## MoNb2B2 [P4/mbm], (301)-oriented surface
r2SCAN results
γ_surf: 3.44 J m⁻²

## ScTa(AsO4)2(SO4) [Cc]
r2SCAN results
self-trapped electron level depth: 2.07 eV
self-trapping energy EST for electrons: 0.97 eV

## BiGa2Te [P-3m1]
r²SCAN+rVV10 results
G: 17 GPa
Young's modulus of elasticity: 43 GPa

## Ta2MgN3 [P63/mcm]
r2SCAN results
magnetization M: 0.00 μB per atom

## Ga7Sr2Li [P-4m2], (113)-oriented surface
r2SCAN results
γ_surf: 0.83 J m⁻²

## Ge64N [Cm], non-spin-polarized
r2SCAN results
crystallographic density Dx: 5.25 g/cm3
cohesive energy (E_coh): 3.85 eV/atom
density of states at the Fermi level: 0.13 per eV per atom

## FeGe8As7Te20 [Cm], no spin
r²SCAN+rVV10 results
formation enthalpy: 0.01 eV/atom

## Fe2GdGeC [Cmcm]
r2SCAN results
magnetization M: 0.00 μB per atom

## W10CaBa9O40 [I-4], non-spin-polarized
B3LYP results
atomic volume: 17.1 A^3/atom

## Hf7LuO16 [Fm-3m]
r²SCAN0 results
calculated bandgap: 0.00 eV

## Sn3GeO8 [Immm]
HSE06 results
remark: or more
min[E_CB2(k) − E_CB1(k)] for k near the CBM (HSE06): 3 eV

## hafnium titanate [P2/c]
r²SCAN+rVV10 results
crystallographic density Dx: 7.74 g/cm3
cohesive energy (E_coh): 7.45 eV/atom
lab value: HfTiO4 (Pbcn): density 7.21 g/cm³

## GaZnY [P63/mmc]
r2SCAN results
atomic volume: 20.1 A^3/atom

## IrGaSrO6 [P312], neutral V_O defect, O-rich chemical potentials
r2SCAN results
formation enthalpy: 0.65 eV

## WSr2O5 [Pnma]
r²SCAN+rVV10 results
G: 62 GPa
Young's modulus of elasticity: 155 GPa

## Al12Mg16Sr [I-43m]
r2SCAN results
G: 27 GPa
Young's modulus of elasticity: 68 GPa